DFT results

[OFR2] AlPd2Pt [Fmmm, orthorhombic], neutral Pt antisite on the Al site, 32-atom host supercell: DOS near E_F (about ±0.4 eV) = 0.750 states/eV per atom
[vdW-DF3-opt2] Nb5Ta6 [C2/m, monoclinic], neutral missing Ta atom (site 3 of 3), 33-atom host supercell: DOS near E_F (about ±0.4 eV) = 1.329 states/eV per atom